Simulation summary

At the GW (G₀W₀@PBE) level, rock salt lead sulphide shows a calculated band gap of 0.6 eV. When it is measured, the band gap is 0.4 eV (bulk).

According to HSE06@PBE, rhombohedral ordered Hg0.5Zn0.5S [R3m, rhombohedral] has a calculated band gap of 1.4 eV.